DFT results

| Crystal | Case | Theory | Maximum C-Ir-Si angle [deg] |
|---|---|---|---|
| gaseous Ir(SiH3)(CO)3 | name: tricarbonyl(silyl)iridium | ωB97X-D3(BJ) | 179 |